{"compound": "lanthanum indate(11-20) slab", "space_group": "P6_3/mmc", "system": "7.6 Å film", "method": "TM", "electron affinity (EA) [eV]": 2.82}
{"compound": "calcium magnesium germanide (CaMgGe)", "space_group": "Pnma", "system": "(100) surface, 18.5 Å film", "method": "r²SCAN+rVV10", "electron affinity (EA) [eV]": 1.88}
{"compound": "InKGe2O6(001) slab", "space_group": "C2/c", "system": "10.9 Å film", "method": "r²SCAN+D3(BJ)-ATM", "electron affinity (EA) [eV]": 4.17}
{"compound": "Cu2GeS2Te(100) slab", "space_group": "Imm2", "system": "7.8 Å film", "method": "HSEsol", "electron affinity (EA) [eV]": 4.50}
{"compound": "barium zincate(010) slab", "space_group": "Pna2_1", "system": "11.0 Å film", "method": "TM", "electron affinity (EA) [eV]": 1.61}
{"compound": "cesium silver vanadium sulfide (Cs2AgVS4)", "space_group": "Fddd", "system": "(010) surface, 10.5 Å film", "method": "HISS", "electron affinity (EA) [eV]": 3.23}
{"compound": "MgHg2ZnS4", "space_group": "R3m", "system": "(11-20) surface, 10.1 Å film", "method": "DFT-r2SCAN", "electron affinity (EA) [eV]": 4.30}
{"compound": "barium titanium sulfide (BaTiS4)", "space_group": "C2/c", "system": "(001) surface, 13.9 Å film", "method": "DFT-PBEsol", "electron affinity (EA) [eV]": 3.98}